r2SCAN meta-GGA gives La21Mn8C12Sb7 (space group Fm-3m) an imaginary part of the interband dielectric function at 3 eV of 11 and an imaginary part of the interband dielectric function at 5 eV of 8.5. r2SCAN+rVV10 shifted to the HSE06 gap predicts that C10H18CdO9 (space group C2/c) has a refractive index in the long-wavelength limit of 1.65, a clamped-ion dielectric permittivity ε(∞) of 2.72, a 589 nm refractive index of 1.68, an optical anisotropy Δn in the long-wavelength limit of 0.155, a birefringence at 589 nm of 0.172 and a ν_d of 34.